DFT results

HSE06 predicts that NbHfCN in R3m (remark: without LO-TO splitting) has a highest-frequency Γ mode without LO–TO splitting of 659 cm-1.

PBEsol predicts that InAl3P2SbAs in Amm2, no. 38 (at a pressure of 4.5 GPa) (remark: without LO-TO splitting) has a highest-frequency Γ mode without LO–TO splitting of 427 cm-1.

MEAM (force field) predicts that L12 Fe3Pt in Pm-3m, no. 221 (remark: without LO-TO splitting) has a highest-frequency Γ mode without LO–TO splitting of 230 cm-1.

EAM (force field) gives PtAu in Pmma (remark: without LO-TO splitting) a highest-frequency Γ mode without LO–TO splitting of 139 cm-1.

PET-OMAD-S (machine-learned potential) gives Ir4Sb4TeSe3 in R3 (remark: without LO-TO splitting) a highest-frequency Γ mode without LO–TO splitting of 230 cm-1.

HSE06 gives VSbO5 in C2/c, no. 15 (remark: without LO-TO splitting) a highest-frequency Γ mode without LO–TO splitting of 989 cm-1.

PET-OMat-S (machine-learned potential) predicts that CaNb2O5 in Pmmn, no. 59 (remark: without LO-TO splitting) has a highest-frequency Γ mode without LO–TO splitting of 803 cm-1.

PBEsol predicts that Zr8Pt2AgAu in I4/mmm, no. 139 (-2.4% (100) biaxial strain) (remark: without LO-TO splitting) has a highest-frequency Γ mode without LO–TO splitting of 237 cm-1.

PET-OMat-S (machine-learned potential) gives AgCuHgPbTe4 in I-4, no. 82 (remark: without LO-TO splitting) a highest-frequency Γ mode without LO–TO splitting of 161 cm-1.

PBEsol gives TaNbZnNi in P4mm, no. 99 (remark: without LO-TO splitting) a highest-frequency Γ mode without LO–TO splitting of 239 cm-1.

HSE06 gives YMoGe in P4/nmm, no. 129 (remark: without LO-TO splitting) a highest-frequency Γ mode without LO–TO splitting of 264 cm-1.

MACE-MPA-0+D3(BJ) (machine-learned potential) predicts that Zr2Sn3S7Se3 in P3m1, no. 156 (remark: without LO-TO splitting) has a highest-frequency Γ mode without LO–TO splitting of 345 cm-1.

r2SCAN gives Cd2Hg2ZnSe5 in Cm, no. 8 (+0.75% (001) biaxial strain) (remark: without LO-TO splitting) a highest-frequency Γ mode without LO–TO splitting of 204 cm-1.

r2SCAN gives Ti4NbCo in P4/mmm, no. 123 (remark: without LO-TO splitting) a highest-frequency Γ mode without LO–TO splitting of 306 cm-1.

PBEsol gives NbO in Pm-3m, no. 221 (-0.5% uniaxial strain parallel to [111]) (remark: without LO-TO splitting) a highest-frequency Γ mode without LO–TO splitting of 511 cm-1.

AM05 predicts that HfRu3B in Pm-3m, no. 221 (remark: without LO-TO splitting) has a highest-frequency Γ mode without LO–TO splitting of 675 cm-1.